Within HSE06, Ca on Hf's site next to interstitial Cu in monoclinic HfO2 (space group P21/c) (in its lowest form at each charge) (remark: the supercell may bias an open shell's anisotropy; not checked against measurements) is found to have a rate of change of formation energy with (001) in-plane biaxial tensile strain at charge 0 of -239 meV/% and a strain derivative of the defect formation energy under uniaxial tension along [100], charge state 0 of -128 meV/%.

Within r²SCAN, an O atom (bonded to 3 Ga at 1.85 to 1.91 Å) in amorphous Ga-Zn-O with Ga:Zn = 5:1 (undefected host, quenched structure no. 4) (remark: such values missed their lab check; a learned potential made the glass) is found to have an electric quadrupole coupling constant C_Q of the O-17 nucleus of 5.49 MHz and a quadrupole asymmetry parameter η of 0.12.

Within HSE06, a Si vacancy near the interface of HfSiO4 on Si(001) (0.4 Å into the Si from interface 1, the upper (001) face of Si against HfSiO4, at a site bonded to 2 O + 2 Si) (remark: one site in one model) is found to have a spin-only total magnetic moment of the supercell, charge state -2 of 0.00 μ_B and a shortest O–Si separation across the vacancy, charge state -2 of 1.72 Å.

An O atom (neighbours Zn at 1.84 Å (which has 4 O), In at 2.01 Å (5 O), In at 2.06 Å (5 O); 2.86 Å from the defect) at an O vacancy holding one H (charge +1; as H on metal; the missing O was bonded to 2 In, 1 Ga and 1 Zn; nearest metals Ga at 1.8 Å, Zn at 2.3 Å, In at 2.6 Å, In at 2.9 Å and In at 3.1 Å) in a-In–Ga–Zn–O with cation ratio In:Ga:Zn = 3:1:1 was studied in HSE06 on r2SCAN geometries (remark: such values missed their lab check; a learned potential made the glass), where its electric quadrupole coupling constant C_Q of the O-17 nucleus equals 4.30 MHz and its quadrupole asymmetry parameter η equals 0.44.

Within transition-state theory on HSE06-D3(BJ) on r2SCAN+rVV10 geometries, one S atom on free-standing monolayer 1H-WSe2 with two Se vacancies, one in each face and as close as they can be (remark: not checked against measurements; bonds of the sheet break open; only between two bound sites, not for getting free; assumes that the spin changes freely; leaving the opening costs more; rough, by a factor of ten or more; no tunnelling) is found to have a log10 of the rate constant in s⁻¹ for crossing the barrier through the sheet from the landing site at 25 °C of -20.7 and a log10 of the rate constant in s⁻¹ for crossing the barrier through the sheet from the landing site at 400 °C of -2.1.

A Zn atom (bonded to 5 O at 1.95 to 2.33 Å) in amorphous Ga-Zn oxide (Ga:Zn = 1:1) (defect-free, quenched sample 6) was studied in r²SCAN (remark: such values missed their lab check; a learned potential made the glass), where its ⁶⁷Zn NMR quadrupolar coupling parameter C_Q equals 16.3 MHz and its quadrupole asymmetry parameter η equals 0.31.

Within LAK ΔSCF on r2SCAN geometries, a Mo atom (bonded to 1 H at 1.84 Å and 10 Mo at 2.63 to 3.17 Å; bonded to the added H; 2.0 Å into the electrode from the electrode's outer plane) at interstitial H (3.3 Å into the electrode from the electrode's outer plane) in a stack of monoclinic HfO2(010) sandwiched between Mo(110) electrodes with 5.6 additional O atoms/nm² (remark: atoms' shifts narrowly missed their lab check; one small model of the interface) is found to have a Mo 3d5/2 CEBE (zero at EF, scale calibrated to one measured line) of 228.18 eV and a Mo 3d core-electron binding energy (CEBE) minus its mean inside the electrode without the defect of -0.01 eV.

Within rev-vdW-DF2, the surface reaction SiH2OCH(CH3)2_ads → CH3CH(CH3)O_ads + SiH2_ads at the Si/Ti-terminated (0001) surface of Ti5Si3 (remark: not checked against measurements; the program warned about an electronic state) is found to have an energy of reaction with all species adsorbed separately of -0.92 eV.